At the r²SCAN+rVV10 level, a freestanding (001)-oriented HfO2 thin film 7 cation layers thick, cut from the ferroelectric orthorhombic Pca2_1 phase (polar axis c, bare, faces named by its polarization as cut) (remark: not checked against measurements; the film left that phase as it relaxed, and what it became depends on the search) shows a mean bond length of O bound to 4 cations (at the polarization's negative face) of 2.23 Å.